Computed values

[PBEsol+SOC] CoPt8 [I4/mmm], +1.5% (001) biaxial strain: net magnetic moment = 0.43 μB/atom
[DD-RSH-CAM] Na3WO3F3 [R3]: calculated band gap = 9.20 eV
[r2SCAN] BeHg4SSe4 [R3m] (remark: without LO-TO splitting): highest zone-center phonon frequency = 525 cm-1
[PBEsol] SrCa3O4 [Pm-3m]: mean electronic relative permittivity = 3.869, long-wavelength refractive index (mean over directions) = 1.967, birefringence (extraordinary less ordinary index) = 0.000
[PBEsol] NiRhAl2 [R3m], with the lattice vectors of NiAgAl2: density of states within about 0.2 eV of the Fermi level = 0.694 states/eV per atom, mean Fermi velocity = 3.797 10⁵ m/s
[HSE06] LaRu2SiAs [I4mm]: volume = 17.9 Å³/atom
[HSE06] Hf3ZrC4 [Pm-3m]: volume = 12.6 Å³/atom
[r2SCAN+D3(BJ)] GaAsSiSe [P3m1]: hole mass (harmonic mean over directions) = 0.296 m_e